Computed values

Calculations on Ag6SbAsS6 (R3) with r2SCAN yield an Ag 4d electron count per atom (filled states) of 9.8, a mean energy of the filled silver 4d states measured from the valence band edge of -3.89 eV, a Sb 5s electron count per atom (filled states) of 1.8, a mean energy of the filled antimony 5s states measured from the valence band edge of -9.06 eV, a Sb 5p electron count per atom (filled states) of 2.5 and an As 4s electron count per atom (filled states) of 1.8.
Calculations on AgFe2F8 (C2/m) with r2SCAN+U yield a formation energy relative to the convex hull of 82 meV/atom and a theoretical density of 4.51 g/cm³.
Calculations on copper metaphosphate (CuP2O6) (C2/c) with r2SCAN yield an elastic constant C46 of -13.7 GPa.
With r2SCAN+rVV10, we obtain for BaCaCdP2 (Cmc21) a splitting of the top two valence bands of 0.00 eV.
With r2SCAN, we obtain for PdPt4Ag4 (I4/mmm) a palladium electric field gradient (Vzz) of -1.57 ×10²¹ V/m², an EFG asymmetry parameter η at the Pd site of 0.00, a Pd quadrupolar coupling constant CQ (absolute value) of 25.1 MHz, a frequency of the uppermost Pd NQR line of 7.52 MHz, a silver electric field gradient (Vzz) of 1.52 ×10²¹ V/m² and an EFG asymmetry parameter η at the Ag site of 0.75.
With r2SCAN, we obtain for Sc2PuS4 (Cmcm) a shortest Sc–S distance of 2.53 Å and a shortest Pu–S distance of 2.81 Å.
Calculations on AgSn3Se4 (I4/mmm) with r2SCAN+rVV10 yield a reflectivity at 450 nm of 61 %, a reflectivity at 550 nm of 53 %, a reflectivity at 633 nm of 53 % and a reflectivity at 650 nm of 52 %.
With r2SCAN, we obtain for MgNiPtIn (F-43m) a shortest Mg–Ni distance of 2.73 Å, a shortest Mg–Pt distance of 2.73 Å and a shortest Ni–In distance of 2.73 Å.
With r2SCAN, we obtain for Mo2RuPd (I4/mmm) a formation enthalpy of 0.02 eV per atom.
Calculations on Y2IrGe (P21/m) with r2SCAN yield a DOS at the Fermi level (SOC included) of 0.68 per eV per atom.
With r2SCAN, we obtain for W2Ru5ZnB2 (P4/mbm) a W 5d PDOS at EF (states/eV/W atom) of 0.44, a Ru 4d PDOS at EF (states/eV/Ru atom) of 0.39, a Zn 3d PDOS at EF (states/eV/Zn atom) of 0.039 and a B 2p PDOS at EF (states/eV/B atom) of 0.050.
With r2SCAN+rVV10, we obtain for CaLa2Se4 (Fd-3m) an elastic constant C11 of 54.5 GPa, an elastic constant C12 of 43.0 GPa and an elastic constant C44 of 15.8 GPa.
Calculations on ScZrTe (P4/nmm) with r2SCAN yield a formation enthalpy of -0.83 eV per atom.
With r2SCAN+rVV10, we obtain for La3HfBi5 (P63/mcm) a formation enthalpy of -0.99 eV per atom.
With r2SCAN, we obtain for NbCoPd (Cmcm) a net spin moment of 0.00 Bohr magnetons per atom.
With r2SCAN, we obtain for Mo3Co2N (P4132) an elastic constant C11 of 380 GPa, an elastic constant C12 of 229 GPa and an elastic constant C44 of 115 GPa.